r2SCAN + one-dimensional multiphonon theory with HSE06 coupling gives interstitial O in alpha-quartz SiO2 (space group P3221) (net spin 0 μB at charge 0 and 1 μB at charge -1) (remark: a lower electronic state was found; from an extrapolated curve; other routes probably dominate; such values missed their lab check badly, and real capture can be far faster) an electron capture cross section by direct multiphonon emission at 300 K for the defect in charge state 0 of 1.4e-21 cm².
r2SCAN+rVV10 gives W(NtBu)2(NMe2)2 adsorbed on amorphous Al2O3 with 7.2 OH per nm² (non-dissociative adsorption, θ = 0.45 nm⁻²) (remark: one small patch, and a learned potential made the glass; the surface is metastable, as it has a lower form; at best metastable, as a reacted form is lower in r2SCAN+rVV10) a total Bader charge summed over the adsorbate atoms, net of nuclear charge of 0.00 e and a change in vacuum level on adsorption of -0.48 eV.
CCSD(T)//ωB97X-D3(BJ) gives the gas-phase dissociative electron attachment e⁻ + SiH(OEt) → SiH + OEt⁻ (remark: not checked against measurements) a thermochemical threshold at 0 K of 3.03 eV.
transition-state theory on PBEsol with r2SCAN+rVV10's prefactor gives isolated Cu_ad on H:Ge(100)-(2×1) (one Ge–H bond per dimer atom) (remark: the same calculation in r2SCAN+rVV10 missed its lab check on barriers; a lower route may have been missed; a lower site may have been missed; the adatom is metastable, as it's lower once it enters or rearranges the surface) a k_hop,2 per path, second-easiest direction (T = 25 °C) of 1600 s⁻¹, a k_hop,2 per path, second-easiest direction (T = 100 °C) of 110000 s⁻¹, a k_hop,2 per path, second-easiest direction (T = 250 °C) of 1.3e+07 s⁻¹ and a k_hop,2 per path, second-easiest direction (T = 400 °C) of 1.8e+08 s⁻¹.
LC-ωPBE-D3(BJ)/SMD//B3LYP-D4 with no outer waters predicts that the aqueous conversion of [Ga(C2H5O7P2)(OH)(H2O)2]⁻ (trigonal bipyramidal, singlet, ligand bound by 2 phosphoryl O, protonated at alcohol O and phosphoryl O) to [Ga(C2H6O7P2)(OH)2(H2O)]⁻ (trigonal bipyramidal, singlet, ligand bound by 2 phosphoryl O, protonated at alcohol O and phosphoryl O ×2) (balanced by liquid water; ligand, in any protonation state: 1-hydroxyethane-1,1-diphosphonate) (remark: not checked against measurements) has a standard ΔG at 25 °C of 6.5 kJ/mol.
harmonic transition-state theory on optB88-vdW//rev-vdW-DF2 gives the reaction SiH2OC(CH3)(CHC(CH3)(O))* → SiHOC(CH3)(CHC(CH3)(O))* + H* on Rh(211) (remark: the same calculation in rev-vdW-DF2 missed its lab check on barriers; a bond is so stretched that an adsorbate may be little more than its pieces) a log₁₀(k_−1/s⁻¹), reverse step, per site with θ = 1 for each reacting adsorbate, T = 300 °C of 7.1.
PBEsol on HSE06 geometries gives the titanium-vacancy pair (Ti_Hf–v_O) in monoclinic HfO2 (space group P21/c) (charge 0, spin 1, on the O site with 3 Hf at a mean 2.08 Å, about C1 symmetry, nucleus: O with 3 Hf at 2.05 to 2.10 Å, 3.65 Å from the atom with the most spin) an a_iso(¹⁷O) of -3.33 MHz, an axial component of the ¹⁷O hyperfine tensor, (A∥ − A_iso)/2 of -1.08 MHz, a ¹⁷O nuclear quadrupole coupling e²Qq/h of 0.76 MHz and a site spin magnetisation (Voronoi-cell integration) of 0.031 electrons.
ωB97M-V//ωB97X-D3(BJ) gives the gas-phase dissociative electron attachment e⁻ + Ta(vinyl)Cl4 → TaCl4⁻ + C2H3 (remark: not checked against measurements; a ground state's spin is unsure) a thermochemical threshold at 0 K of 0.72 eV.
DLPNO-CCSD(T)/CBS//B3LYP-D4 plus ωB97M-V/SMD solvation gives the GeH(SiH3)(OH)-H + HO2⁻ reaction (Ge-H oxidation in water, cluster model of SiGe) (3 more waters included explicitly, 1 mol dm⁻³ etchant, oxidation proceeds stepwise) (remark: this method missed its lab check; ωB97M-V's barriers for Ge and SiGe are far above those from measured etch rates) a Gibbs free energy barrier at 25 °C (largest rise from the reactants or any preceding minimum) of 107.1 kJ/mol and a per-bond log10 TST rate (rate in s⁻¹) for 1 M etchant at T = 25 °C of -6.0.
rev-vdW-DF2 gives Al(N(CH3)2)(C2H5) adsorbed on Al-terminated γ-TiAl(110) (remark: this method missed its lab check) a formation energy taking Al(s), CH4(g), NH3(g) and H2(g) as the reference states of 1.15 eV.
a collision-limit estimate on PBE0-D3(BJ) with Lindemann falloff gives the gas-phase reaction Al(C2H5)3 → Al(C2H5)2(CH2) + CH3 (remark: not checked against measurements) a decadic logarithm of the maximum rate coefficient in s⁻¹ at 300 °C in 100 Pa of N2 of -11.6.
ωB97M-V//r2SCAN+rVV10 predicts that N2 on F- and NH-terminated β-Si3N4(0001) (6.0 and 6.0 per nm², respectively) (non-dissociative adsorption, θ = 0.67 nm⁻²) (remark: not checked against measurements) has an Ead (negative values indicate attraction to the surface) of -0.16 eV.
DFT-r2SCAN predicts that a Si dangling bond (backed by three N) near the interface of SiO2 on Si3N4 (z = 6.8 Å into amorphous Si3N4, with z = 0 at interface 1) (remark: one site in one model; shallow levels aren't counted; a lower state of another sort isn't counted) has a stable defect charge at EF − EV = 0, with EV that of a-Si3N4 of 1 e and a stable defect charge for the Fermi level at the bottom of the conduction band of amorphous Si3N4 of -1 e.
scalar-relativistic CCSD(T) predicts that an isolated pair of neutral Kr and Ru atoms (lowest electronic state found, classical scattering by the repulsive part of the potential, by centre-of-mass energy) (remark: not checked against measurements; less sure, as one determinant describes the pair poorly) has a transport cross section at 100 eV of 4.69 Å², a transport cross section at 300 eV of 3.01 Å², a transport cross section at 1000 eV of 1.65 Å² and a transport cross section at 3000 eV of 0.858 Å².
r2SCAN with HSE06 band edges predicts that oxygen-site sulfur in zircon-type HfSiO4 (remark: an unsure finite-size correction; such peaks were too low in GaN) has a PL band maximum ħω_max for radiative capture of a CBM electron in charge state +4 of 2.68 eV.
LAK on r2SCAN geometries gives an In atom (neighbours O at 2.16, 2.20, 2.22, 2.23, 2.39 and 2.42 Å; nearest metal Ga at 3.15 Å; 2.05 Å from the defect) at an O vacancy (charge +1; the missing O was bonded to 1 In, 1 Ga and 1 Zn; nearest metals Ga at 1.9 Å, In at 2.1 Å, Zn at 2.2 Å, Ga at 3.6 Å and Ga at 3.7 Å) in amorphous InGaZnO4 (cooled at 3 K/ps) (remark: a learned potential made the glass; this form is never the stable one in HSE06) a Ns↑ − Ns↓ in the atom's PAW sphere of 0.007 electrons, a p component of the local spin magnetization in the PAW sphere of 0.005 electrons and a d-projected spin population within the atomic PAW sphere of 0.004 electrons.